First-principles data

With r²SCAN on r²SCAN+rVV10 geometries, we obtain for a surface Al atom (bonded to 3 O, and to F of the adsorbate; 0.3 Å above the adsorbate-free surface's top heavy atom) beside reacted CF3COOH (split into C2F3O2 (on Al) and H (on O)) on bare alpha-Al2O3 (0001) (surface coverage 0.73 nm⁻²) (remark: other products may be lower) an initial-state Bader charge of Al (no core hole) of 2.48 e and a Bader charge on Al in the core-hole state, including the charge of the hole of 2.96 e.